First-principles data

antimony selenide (Sb2Se3) [Pnma]
functional: BLYP+D3
formation energy: -0.3 eV/atom
measured: formation enthalpy = -30.5 kcal/mol (298 K, high-temperature calorimetry)

WMoPb4O10 [Cm]
functional: r2SCAN meta-GGA
formation energy: -1.9 eV/atom

Pt2SiGe [Pmc21]
functional: DFT (PBEsol)
remark: doubtful: it includes the strain energy of another functional's geometry
formation energy: -0.6 eV/atom

Fe2Mn [Fmmm]
functional: PET-OMat-S (machine-learned potential)
formation energy: 0.1 eV/atom

Al6WTi [C2/m]
functional: MACE-MPA-0 (machine-learned potential)
formation energy: -0.3 eV/atom

MgZnGeSiN4 [P1]
functional: PET-OMat-S (machine-learned potential)
formation energy: -0.7 eV/atom

GeSb2Se2Te2 [R3m], nanosheet, layer number N = 1
functional: LDA+SOC
remark: doubtful: it includes the strain energy of another functional's geometry
formation energy: -0.1 eV/atom

chalcopyrite AgInSe2 [I-42d]
functional: DFT (PBE)
formation energy: -0.4 eV/atom
measured: formation enthalpy = -241.8 kJ/mol

Nb2TaZrN4 [P3m1]
functional: DFT (PBEsol)
formation energy: -1.4 eV/atom

InAlO3 [P63/mmc]
functional: DFT-LDA
remark: doubtful: it includes the strain energy of another functional's geometry
formation energy: -2.6 eV/atom

MgBC [P-6m2]
functional: PBEsol+D3(BJ)
remark: doubtful: it includes the strain energy of another functional's geometry
formation energy: -0.1 eV/atom

SnTaS2Se2 [P2/m], nanosheet, layer number N = 1
functional: PBE+D3(BJ)
formation energy: -0.6 eV/atom